First-principles data

Calculations on an S atom (bonded to 2 C, and to Co of the surface) of intact adsorbed thiophene on bare Co(0001) (coverage 1.19 per nm²) with PBEsol ΔSCF on r2SCAN+rVV10 geometries (remark: its lab check passed, but had no case like this; at best metastable, as a reacted form is lower) yield a S 2p3/2 BE (vs. EF, one-point calibration to experiment) of 163.52 eV.

With HSE06 ΔSCF on r2SCAN+rVV10 geometries, we obtain for an S atom (bonded to H and C, and to Zn of the surface; donating an H bond to O) of intact adsorbed EtSH on hydroxyl-terminated wurtzite ZnO(0001) with bridging OH at a surface density of 5.6 nm⁻² (coverage 0.92 per nm²) (remark: its lab check passed, but had no case like this; the slab has an unscreened polarization field; the slab's own field lowers the top's lines by roughly 0.2 eV against the substrate's; at best metastable, as a reacted form is lower; a bond of the surface opens) a S 2p3/2 binding energy (referenced to the vacuum level of the adsorbate-free surface, calibrated to one measured line) of 167.39 eV.

With r2SCAN ΔSCF on HSE06 geometries, we obtain for an added S atom (bonded to 1 Al at 2.24 Å and 2 Ga at 2.26 Å; 0.6 Å into the Al0.25Ga0.75N from the interface at the N face (000-1) of Al0.25Ga0.75N) at an N dangling bond (backed by two Ga and one Al) with S in place of the N (charge 0; 0.6 Å into the Al0.25Ga0.75N from the interface at the N face (000-1) of Al0.25Ga0.75N) in a stack of Al2O3 on (0001) Al0.25Ga0.75N (remark: atoms' shifts narrowly missed their lab check; one small model of the interface; the glass has partly ordered) a S 2p3/2 line position on the binding-energy scale (Al0.25Ga0.75N VBM at zero, calibrated to one measured line) of 160.41 eV.

With PBEsol ΔSCF on r2SCAN+rVV10 geometries, we obtain for an S atom (in C6H17HfN2S; bonded to H and Hf; accepting an H bond from O) of the adsorbed product of the step O-Hf(NEtMe)3* + H2S → O-Hf(NEtMe)2(SH)* + HNEtMe (earlier: Hf(NEtMe)4 binds at O-H and loses NEtMe as HNEtMe) on hydroxylated α-cristobalite SiO2(101) (single silanols, 4.9 OH/nm²) (coverage 0.61 per nm²) (remark: its lab check passed, but had no case like this; the product may have lower forms) a S 2p3/2 binding energy (referenced to the vacuum level of the adsorbate-free surface, calibrated to one measured line) of 167.53 eV.